[vdW-DF-cx] galena (PbS) in Fm-3m: computed band gap = 0.30 eV [experiment: band gap = 0.42 eV (NaCl type, 300 K, direct)]
[BLYP] alpha-gadolinium dicarbide: spin moment of Gd = 6.79 μB